Computed values

Calculations on monoclinic PdHf$_{2}$Si$_{2}$(100) (#12) (film thickness 4.5 Å) with r2SCAN yield a density of states N(E) averaged over approximately E$_{F}$ ± 0.2 eV of 0.638 states/eV per atom.
Calculations on hexagonal AuV$_{4}$C$_{2}$S (#187) with PBEsol yield a density of states N(E) averaged over approximately E$_{F}$ ± 0.2 eV of 0.681 states/eV per atom, a Voigt–Reuss–Hill shear modulus of 102.8 GPa, a Hill-averaged Young's modulus of 266.3 GPa, a C$_{11}$ of 356.0 GPa, a C$_{12}$ of 116.7 GPa and a C$_{13}$ of 166.1 GPa.
Calculations on a thin (10-11)-oriented layer of Cu$_{2}$LaP$_{2}$ (roughly 12 angstroms thick, using the ordered phase's crystallographic axes, outermost lanthanum atoms replaced by hafnium) with HSE06 yield a density of states N(E) averaged over approximately E$_{F}$ ± 0.2 eV of 0.368 states/eV per atom.
Calculations on hexagonal Pd$_{6}$Ge$_{2}$As (#189) with r2SCAN yield a density of states N(E) averaged over approximately E$_{F}$ ± 0.2 eV of 0.187 states/eV per atom.
With HSE06, we obtain for rhombohedral Sn$_{3}$Cu$_{2}$(0001) (#167) (film thickness 7.9 Å) (remark: doubtful) a density of states N(E) averaged over approximately E$_{F}$ ± 0.2 eV of 0.508 states/eV per atom.
With HSE06, we obtain for tetragonal Cr$_{2}$V$_{3}$(001) (#139) (film thickness 21.8 Å) a density of states N(E) averaged over approximately E$_{F}$ ± 0.2 eV of 0.773 states/eV per atom.
With HSE06, we obtain for orthorhombic AgSrBa$_{2}$(010) (#62) (film thickness 16.6 Å) a density of states N(E) averaged over approximately E$_{F}$ ± 0.2 eV of 1.135 states/eV per atom.
Calculations on monoclinic Zn$_{4}$Ag$_{2}$Ba$_{3}$(110) (#12) (film thickness 8.6 Å) with PBEsol yield a density of states N(E) averaged over approximately E$_{F}$ ± 0.2 eV of 0.672 states/eV per atom.